Compound, Space group, Theory, Result
NiMoO(PO4)2, Pnma, r2SCAN+U, convex hull distance ΔE_hull 66 meV atom⁻¹; crystallographic density D_x 3.53 g/cc
Ag6Al5Mg, "Cmmm, no. 65", r²SCAN, plasma frequency 6.48 eV; RMS Fermi velocity 9.49 ×10⁵ m/s; ρλ 12.1 ×10⁻¹⁶ Ω m²; smallest intraband plasma frequency 6.31 eV; maximum plasma frequency 6.58 eV; ρλ along the most favorable axis 11.7 ×10⁻¹⁶ Ω m²